DFT-r2SCAN gives TaWB in P4/mbm a crystal density of 16.10 g/cc, an energy relative to competing phases of 133 meV atom⁻¹, a cohesive energy E_c of 7.85 eV/atom and a DOS at the Fermi level of 0.31 per eV per atom. DFT-r2SCAN gives Mn12Fe17 in I-43m a crystal density of 7.44 g/cc, an energy relative to competing phases of 180 meV atom⁻¹, a cohesive energy E_c of 3.89 eV/atom and a DOS at the Fermi level of 0.75 per eV per atom. r2SCAN+rVV10 gives titanite-type CaAlTaO5 a crystal density of 5.47 g/cc, an energy relative to competing phases of 23 meV atom⁻¹ and a cohesive energy E_c of 6.93 eV/atom. DFT-r2SCAN predicts that Sr3ZnIn in #11 has a crystal density of 3.91 g/cc, an energy relative to competing phases of 82 meV atom⁻¹, a cohesive energy E_c of 2.12 eV/atom and a DOS at the Fermi level of 0.69 per eV per atom. DFT-r2SCAN predicts that Hf2S3 in #12 has a crystal density of 7.61 g/cc, an energy relative to competing phases of 5 meV atom⁻¹, a cohesive energy E_c of 6.08 eV/atom and a DOS at the Fermi level of 0.40 per eV per atom. DFT-r2SCAN predicts that ZnGeAsP in #9 has a crystal density of 4.78 g/cc, an energy relative to competing phases of 3 meV atom⁻¹ and a cohesive energy E_c of 3.15 eV/atom. DFT-PBEsol gives LiNbO3-type ZnSnO3 a crystal density of 6.84 g/cc and an energy relative to competing phases of 30 meV atom⁻¹. DFT-r2SCAN gives Ni4FeS4 in #121 a crystal density of 5.17 g/cc, an energy relative to competing phases of 56 meV atom⁻¹, a cohesive energy E_c of 4.31 eV/atom and a DOS at the Fermi level of 0.60 per eV per atom. DFT-r2SCAN gives YTi2O5 in #59 a crystal density of 4.32 g/cc, an energy relative to competing phases of 74 meV atom⁻¹ and a cohesive energy E_c of 6.89 eV/atom. r2SCAN+rVV10 predicts that In4As3S in #121 has a crystal density of 5.19 g/cc, an energy relative to competing phases of 111 meV atom⁻¹, a cohesive energy E_c of 3.18 eV/atom and a DOS at the Fermi level of 0.25 per eV per atom. DFT-r2SCAN gives SrRh6As4 in #187 a crystal density of 9.58 g/cc, an energy relative to competing phases of 15 meV atom⁻¹, a cohesive energy E_c of 4.85 eV/atom and a DOS at the Fermi level of 0.48 per eV per atom. DFT-r2SCAN gives Ta5W11 in #6 a crystal density of 18.50 g/cc, an energy relative to competing phases of 26 meV atom⁻¹, a cohesive energy E_c of 8.05 eV/atom and a DOS at the Fermi level of 0.37 per eV per atom.